Simulation summary

| formula | space group | system | functional | result | lab value |
|---|---|---|---|---|---|
| BaAgP | P6_3/mmc, #194 | temperature: 600, bands: hse06, carriers: holes, doping: 19 | strained cells' levels (r²SCAN, without spin-orbit coupling) | holes' deformation potential 3.2 eV | - |
| GaAl4Sb5 | I-4, #82 | - | DD-r²SCANH with spin-orbit coupling | excess of the least direct gap over the band gap by DD-r2SCANH 0.31 eV | - |
| LaInBi2 | P2_1/m, #11 | spin-orbit: if heavy | Ziman's formula (on r²SCAN's electron-phonon coupling, with PBEsol's spin-orbit correction) | rise of the phonon-limited resistivity with temperature at 300 K in r2SCAN, with any correction for spin-orbit coupling 0.340 % per K | - |
| CdSn2O5 | Cmcm | wavelength: 355, thickness: 2000, diameter: 50, bias: 3, gap: HSE06, bands: semilocal | AMSET (on r²SCAN's bands) | mobility of electrons in the photodiode 215.5 cm²/(V s); mobility of holes in the photodiode 11.7 cm²/(V s) | - |
| AlNOF4 | P21 | - | HSE06+D3 | magnetic moment 0.00 μB per atom | - |
| BeAl2Se4 | I-4, #82 | bands: hse06, direction: fastest, kelvin: 300, field: 100, length: 50 | ensemble Monte Carlo (on r²SCAN's valleys corrected by HSE06) | electron mobility along the field by Monte Carlo 290 cm²/(V s) | - |
| PtBeSi | Pnma, #62 | - | r2SCAN | density 10.19 g/cm³; energy above competing phases 134 meV/atom; cohesive energy 5.15 eV/atom; states at Fermi level 0.25 per eV per atom | - |
| Cu2GaAlSe4 | Pc | - | r2SCAN | bulk modulus 70 GPa | - |
| Rb3Ag | P21/m | (100) surface | r2SCAN | surface energy 0.08 J/m² | - |
| Ir3AlGe3 | P4_12_12, #92 | - | r2SCAN | bulk modulus 175 GPa | - |
| LaMg3Pd2 | P6/mmm, #191 | - | r2SCAN | bulk modulus 69 GPa | - |
| PbPoO3 | R3c, #161 | - | r²SCAN+rVV10 | magnetic moment 0.00 μB per atom | - |
| CaZn3Sb8O16 | P2, #3 | - | HSE06 | theoretical band gap 3.47 eV | - |
| pyrite-type NiS2 | Pa-3 | - | r2SCAN | density 4.42 g/cm³; energy above competing phases -52 meV/atom; cohesive energy 3.95 eV/atom | density 4.435 g/cm³ (300 K) |
| MgSc4Ti11N17 | P1, #1 | wavelength: 633, thickness: 10 | r²SCAN, from the optical spectrum | plasma energy of the free electrons 2.86 eV | - |
| Cs3AsTe3 | P2_1/c, #14 | (11-1) surface plane | r²SCAN+rVV10 | surface energy 0.23 J/m² | - |
| Na2Ba2O | P6_3/mmc, #194 | - | r2SCAN | contrast of the reflectance between polarisations at 633 nm 1 points; mean ε2 of the transitions between bands from 800 to 2500 nm 19.9; mean absorption of a small sphere in water from 700 to 1350 nm 16.0 μm² per μm³; mean absorption of a small sphere in water from 400 to 700 nm 74.9 μm² per μm³ | - |
| Zn3BeS4 | R3m, #160 | - | r2SCAN | bulk modulus 82 GPa | - |
| HfO2 | Pbcn, #60 | - | HSE06 | theoretical band gap 6.40 eV | HfO2 (phase not stated): band gap 5.8 eV |
| Nb2Si3As | P4/nmm, #129 | - | r2SCAN | magnetic moment 0.00 μB per atom | - |
| SeS | P4/nmm, #129 | - | r²SCAN+rVV10 | magnetic moment 0.00 μB per atom | - |
| BeTiO3 | R-3c, #167 | - | HSE06 | theoretical band gap 4.06 eV | - |
| Rb6Bi2O | R-3, #148 | - | HSE06 | theoretical least direct gap 0.62 eV | - |
| CoPd2Cu | P-6m2, #187 | - | r2SCAN | bulk modulus 175 GPa | - |